DFT results

r²SCAN run on Hf₄PdAg (P4/mmm) finished: enthalpy of formation = -0.31 eV/atom
r²SCAN run on Pd₈Ge₂Si (C2/m) finished: interband ε2 at 3 eV = 11, interband ε2 at 5 eV = 6.7
r2SCAN+rVV10 run on La₂SiAs (Cmcm) finished: enthalpy of formation = -1.29 eV/atom
r²SCAN run on Zr₅AgSb₃ (P6₃/mcm) finished: Drude plasma energy ħΩ_p = 2.71 eV, rms band velocity at the Fermi level = 3.67 ×10⁵ m/s, ρ·λ = 26.3 ×10⁻¹⁶ Ω m², ωp,min = 2.10 eV, ħω_p (max) = 3.63 eV, electrical resistivity times electron mean free path (ρ·λ) for transport along the best axis = 15.6 ×10⁻¹⁶ Ω m²
r²SCAN run on Li₄ZnNpO₆ (C2) finished: CBM effective mass = 8.70 m_e
r²SCAN run on alpha-CsHF2 (I4/mcm) finished: H quadrupolar coupling constant CQ (absolute value) = 0.054 MHz, highest nuclear quadrupole resonance frequency of hydrogen = 0.041 MHz, Vzz at the F nucleus = 10.1 ×10²¹ V/m², EFG asymmetry parameter η at the F site = 0.05
r²SCAN run on beta-Cd₂(OH)₃Cl finished: single-crystal elastic constant C44 = 22.8 GPa, single-crystal elastic constant C55 = 15.8 GPa, single-crystal elastic constant C66 = 10.4 GPa
r2SCAN+rVV10 run on Sb₂Se (C2/m) finished: Sb 5s electron count per atom (filled states) = 1.8, occupied Sb 5s band center relative to the Fermi level = -9.23 eV, Sb 5p electron count per atom (filled states) = 3.0, occupied Sb 5p band center relative to the Fermi level = -3.66 eV, Se 4p electron count per atom (filled states) = 4.4, occupied Se 4p band center relative to the Fermi level = -3.17 eV
r²SCAN run on Ca₄CuAgN₂ (Amm2) (remark: metallic, and in good metals electrons carry most of the heat) finished: Pugh's ductility index (B/G) = 1.68, longitudinal speed of sound = 5.11 km s⁻¹, shear sound velocity = 2.94 km s⁻¹, average acoustic velocity = 3.27 km s⁻¹, Debye temperature TD = 361 K, minimum lattice thermal conductivity = 0.84 W/m·K
r²SCAN run on LiYb₃Cd₂ (P3̄m1) finished: CIE L* = 78, a* = 7, b* coordinate in CIELAB colour space = 5, C* (CIELAB color) = 9
r2SCAN+rVV10 run on Ba₅PbI₄ (I4/m) finished: enthalpy of formation = -1.51 eV/atom
r²SCAN run on SrZn2N2 (P-3m1) finished: CBM effective mass = 0.14 m_e